Mg2CaAsP (space group P2/c), carriers: holes by HSE06 with spin-orbit coupling where it matters, at 300 K -> density of states effective mass of holes calculated with the HSE06 hybrid functional 0.52 m_e
Al2S3 (space group R-3c) by HSE06 with spin-orbit coupling where it matters, at 300 K -> density of states effective mass of holes calculated with the HSE06 hybrid functional 2.73 m_e
Zn2CdMg2S5 (space group P21) by HSE06 with spin-orbit coupling where it matters, at 300 K -> density of states effective mass of holes calculated with the HSE06 hybrid functional 1.93 m_e
HfZnN2 (space group P3m1), carriers: holes by HSE06 with spin-orbit coupling where it matters, at 300 K -> density of states effective mass of holes calculated with the HSE06 hybrid functional 0.61 m_e
ZrMg4N4 (space group P-1) by HSE06 with spin-orbit coupling where it matters, at 300 K -> density of states effective mass of holes calculated with the HSE06 hybrid functional 4.09 m_e
Al4Sb2Te2Se (space group Cmc21), carriers: holes by HSE06 with spin-orbit coupling where it matters, at 300 K -> density of states effective mass of holes calculated with the HSE06 hybrid functional 0.80 m_e